r2SCAN+D3(BJ)-ATM gives a sheet of SnPt2O6 [C2/m] (2 layers) an electron affinity of 5.32 eV. GGA-PBEsol gives the BaCoTe2O8(100) surface [No. 12] (12.7 Å thick film) an electron affinity of 4.95 eV. r2SCAN+SOC predicts that the In2TeMoO8(010) surface [No. 65] (10.4 Å thick film) has an electron affinity of 5.35 eV. rev-vdW-DF2 gives a two-dimensional (2D) nanosheet of Mg2CoBr6 [No. 162] (1 ML) an electron affinity of 6.02 eV. HISS gives the BeZnS2(100) surface [No. 33] (12.4 Å thick film) an electron affinity of 2.46 eV. TM gives the (10-10) surface of Be3ZnCd2Se3Te3 [P31m] (18.3 Å film) an electron affinity of 3.54 eV. mTASK predicts that the MgCd4O5(100) surface [No. 82] (7.8 Å thick film) has an electron affinity of 4.04 eV. optB88-vdW predicts that a two-dimensional (2D) nanosheet of HfZrS2Se2 [No. 6] (1 ML) (remark: doubtful) has an electron affinity of 5.34 eV. HSE predicts that the MgHgSe2(010) surface [No. 8] (8.6 Å thick film) has an electron affinity of 4.09 eV. LDA gives the (100) surface of ZrTiO4 [P-421m] (7.1 Å film) an electron affinity of 5.20 eV. GGA-PBEsol predicts that the Al4PAsSb2(11-20) surface [No. 156] (4.1 Å thick film) has an electron affinity of 3.82 eV. HSE predicts that the MgSe2(001) surface [No. 12] (9.7 Å thick film) has an electron affinity of 4.22 eV. SOGGA gives the (100) surface of Zn4STe3 [I-42m] (14.7 Å film) an electron affinity of 3.76 eV. HSE06+D3(BJ) predicts that a sheet of CuV2F12 [P-1] (2 layers) has an electron affinity of 6.59 eV. r2SCAN+rVV10 gives the YFeF6(001) surface [No. 225] (8.2 Å thick film) an electron affinity of 5.98 eV. GGA-PBEsol predicts that the GdCuO3(100) surface [No. 62] (12.5 Å thick film) has an electron affinity of 5.57 eV. r²SCAN predicts that the Sr6S5Se(010) surface [No. 12] (19.1 Å thick film) has an electron affinity of 1.74 eV. HSE06+D3(BJ) predicts that a two-dimensional (2D) nanosheet of Pt2SSe3 [No. 8] (1 ML) (remark: doubtful: this k-mesh is coarse for a metal) has an electron affinity of 4.39 eV. LDA gives a sheet of PbAt2 [R-3m] (2 layers) an electron affinity of 4.26 eV. GGA-PBEsol predicts that the Hg2SeTe(100) surface [No. 31] (13.4 Å thick film) has an electron affinity of 4.74 eV. r²SCAN gives the Pb3Sn2Se2Te3(110) surface [No. 12] (8.3 Å thick film) an electron affinity of 3.79 eV. r2SCAN+rVV10 predicts that the (100) surface of MgPbS2 [C2/m] (5.6 Å film) has an electron affinity of 2.77 eV. LDA predicts that the Ag2TlAsS4(001) surface [No. 23] (12.1 Å thick film) has an electron affinity of 4.67 eV. LAK gives the Cs2Te3(100) surface [No. 71] (8.8 Å thick film) an electron affinity of 2.62 eV. HSE gives the chalcopyrite ZnSiSb2(110) surface (10.7 Å thick film) an electron affinity of 4.35 eV. GGA-PBEsol predicts that a two-dimensional (2D) nanosheet of Bi2Sb2S3Te3 has an electron affinity of 4.96 eV. HSE predicts that a (010) film of RbAg2Cl3 (about 8 Å thick (on the ordered crystal's own axes), with Au for the outermost Ag) has an electron affinity of 3.76 eV. HSE predicts that the Ag2NiGaF8(010) surface [No. 65] (3.7 Å thick film) (remark: doubtful) has an electron affinity of 7.79 eV. r²SCAN predicts that the CdZn2Te3(100) surface [No. 36] (13.1 Å thick film) has an electron affinity of 3.44 eV. r2SCAN+rVV10 gives a two-dimensional (2D) nanosheet of HfSnPtS6 [No. 149] (2-layer) an electron affinity of 4.99 eV. HSE gives the Cs2Pd3S4(110) surface [No. 69] (5.4 Å thick film) an electron affinity of 2.73 eV. HSE predicts that the Sc3NO3(010) surface [No. 11] (7.8 Å thick film) has an electron affinity of 2.37 eV.